{"compound": "In3AsSb2", "space_group": "P-3m1", "system": "P3m1 order with 17% unlike pairs", "method": "r2SCAN meta-GGA", "remark": "doubtful: a label or description may not fit the structure that was computed", "D_calc [g/cm3]": 6.931, "mean nearest-neighbour distance [angstrom]": 2.943, "unit-cell parameter a [angstrom]": 4.168, "lattice parameter c [angstrom]": 21.12}
{"compound": "Zn3HfRh8", "space_group": "P3m1", "method": "r2SCAN meta-GGA", "D_calc [g/cm3]": 10.87, "mean nearest-neighbour distance [angstrom]": 2.600, "unit-cell parameter a [angstrom]": 5.064, "lattice parameter c [angstrom]": 8.236, "average nearest-neighbor distance at the 16-coordinate Zn site [angstrom]": 2.991}
{"compound": "V₅Tl", "space_group": "No. 65", "method": "r2SCAN meta-GGA", "D_calc [g/cm3]": 8.672, "mean nearest-neighbour distance [angstrom]": 2.511, "unit-cell parameter a [angstrom]": 4.469, "lattice constant b [angstrom]": 12.46, "lattice parameter c [angstrom]": 3.158, "average nearest-neighbor distance at the 14-coordinate Tl site [angstrom]": 2.902}
{"compound": "Mn₁₄CrCo", "space_group": "No. 123", "method": "DFT (PBEsol)", "D_calc [g/cm3]": 8.809, "mean nearest-neighbour distance [angstrom]": 2.437, "unit-cell parameter a [angstrom]": 4.899, "lattice parameter c [angstrom]": 6.912, "average nearest-neighbor distance at the 12-coordinate Cr site [angstrom]": 2.458}
{"compound": "CoRh", "space_group": "No. 129", "method": "DFT (PBEsol)", "D_calc [g/cm3]": 11.17, "mean nearest-neighbour distance [angstrom]": 2.492, "unit-cell parameter a [angstrom]": 2.614, "lattice parameter c [angstrom]": 7.045, "average nearest-neighbor distance at the 12-coordinate Rh site [angstrom]": 2.616}
{"compound": "Au7Cu", "space_group": "Fmmm", "method": "DFT (PBEsol)", "D_calc [g/cm3]": 18.25, "mean nearest-neighbour distance [angstrom]": 2.786, "unit-cell parameter a [angstrom]": 5.722, "lattice constant b [angstrom]": 8.070, "lattice parameter c [angstrom]": 11.37, "average nearest-neighbor distance at the 12-coordinate Au site [angstrom]": 2.856}
{"compound": "Pt₄GeTe₅", "space_group": "No. 166", "method": "r2SCAN meta-GGA", "D_calc [g/cm3]": 11.24, "mean nearest-neighbour distance [angstrom]": 2.778, "unit-cell parameter a [angstrom]": 3.971, "lattice parameter c [angstrom]": 48.38, "average nearest-neighbor distance at the 6-coordinate Pt site [angstrom]": 2.776}
{"compound": "Au3BiTe4", "space_group": "C2/m", "method": "r2SCAN meta-GGA", "D_calc [g/cm3]": 9.834, "mean nearest-neighbour distance [angstrom]": 2.805, "unit-cell parameter a [angstrom]": 11.62, "lattice constant b [angstrom]": 8.463, "lattice parameter c [angstrom]": 4.503, "lattice angle β of the conventional cell [degrees]": 91.92}
{"compound": "Mg₂SnHg₂Se₅", "space_group": "No. 160", "method": "r2SCAN meta-GGA", "D_calc [g/cm3]": 6.908, "mean nearest-neighbour distance [angstrom]": 2.804, "unit-cell parameter a [angstrom]": 4.018, "lattice parameter c [angstrom]": 49.68, "average nearest-neighbor distance at the 6-coordinate Se site [angstrom]": 2.852}
{"compound": "VMnFeGa", "space_group": "P4222", "method": "DFT (PBEsol)", "D_calc [g/cm3]": 8.366, "mean nearest-neighbour distance [angstrom]": 2.454, "unit-cell parameter a [angstrom]": 5.684, "lattice parameter c [angstrom]": 5.688}
{"compound": "AgCd2AlS4", "space_group": "I-42m", "method": "HSE06 hybrid DFT", "D_calc [g/cm3]": 4.326, "mean nearest-neighbour distance [angstrom]": 2.372, "unit-cell parameter a [angstrom]": 5.825, "lattice parameter c [angstrom]": 11.04, "average nearest-neighbor distance at the 4-coordinate S site [angstrom]": 2.485}
{"compound": "ordered Mg₀.₅Cd₀.₅Pd₂Ga", "space_group": "No. 123", "method": "r2SCAN meta-GGA", "D_calc [g/cm3]": 9.514, "mean nearest-neighbour distance [angstrom]": 2.696, "unit-cell parameter a [angstrom]": 4.370, "lattice parameter c [angstrom]": 6.416, "average nearest-neighbor distance at the 12-coordinate Pd site [angstrom]": 2.837}